* aluminum nitride (AlN), sheet: LDA E_vac − E_VBM 5.76 eV